formula  space group  system  functional  remark  result  lab value
ordered ZrSn$_{0.5}$Ge$_{0.5}$  Pmc2$_1$  -  r2SCAN meta-GGA  -  a 4.083 Å; b 5.615 Å; lattice constant c 7.305 Å; D$_{calc}$ 7.413 g/cc; average nearest-neighbor distance 2.779 Å; mean interatomic distance between tin and its 9 nearest neighbouring atoms 2.920 Å  -
Na$_2$LiCoH$_6$  P$\bar{3}$m1  -  DFT-LDA  -  effective mass of electrons 0.68 m0  -
RbCoBiCl$_6$(11$\bar{2}$0) surface  P312  10.0 Å film  r2SCAN+rVV10  -  VBM depth below vacuum 6.09 eV  -
Y$_3$AlSe$_2$  -  slab model of the (001) surface, about 13 Å thick (on the ordered crystal's own axes), with La for the outermost Y  GGA-PBEsol  doubtful  work function φ 2.51 eV  -
Sr$_2$FeO$_3$  Immm  -  TM  -  electronic density of states near the Fermi level (within about 0.4 eV) 0.321 states/eV per atom; spin polarisation near the Fermi level -57.57 %; maximum spin magnetic moment on a single atom 2.654 μ_B  Sr2FeO3 (phase not stated): ordered moment 3.1 μB (for Fe)
Ti$_2$Fe$_2$RhPtAl$_2$  P$\bar{4}$m2  Au$_{\mathrm{Rh}}$ center, 1 in 4  GGA-PBEsol  -  electronic density of states near the Fermi level (within about 0.4 eV) 0.535 states/eV per atom; spin polarisation near the Fermi level 44.15 %; net spin magnetic moment per cell 5.891 μ_B; maximum spin magnetic moment on a single atom 1.015 μ_B  -
Sn4Zn4Te7Se  Cm  -  rev-vdW-DF2  -  mixing enthalpy with respect to Pmn21 SnZnSe$_2$ and Pmn21 SnZnTe$_2$ 4.468 meV/atom  -
A15 Mo$_3$Si  -  Rh$_{\mathrm{Si}}$ center, 1 in 8  r2SCAN meta-GGA  -  substitution energy E$_{sub}$ 1.28 eV  -
CdZn$_3$S$_3$Se  Pma2  neutral Vac$_{\mathrm{Se}}$ center, 32-atom cell, from the pure elements  r2SCAN meta-GGA  -  formation enthalpy 3.28 eV  -
Ca$_2$Pt$_2$Sn(100) surface  Immm  8.9 Å film  HSE06 hybrid DFT  -  work function φ 3.74 eV  -
Mo3Ru2Ni  P-6m2  -  MACE-MPA-0 (machine-learned potential)  -  Hill-averaged shear modulus G$_H$ 71.65 GPa; VRH Young's modulus 197.7 GPa; second-order elastic constant C$_{11}$ 378.3 GPa; second-order elastic constant C$_{12}$ 246.1 GPa; second-order elastic constant C$_{13}$ 202.6 GPa; second-order elastic constant C$_{33}$ 410.6 GPa  -
Ti2CoGa3  P63/mmc  (10-10) surface, 8.7 Å film  HISS  doubtful: it includes the strain energy of another functional's geometry  E$_{surf}$ 1.56 J/m^2  -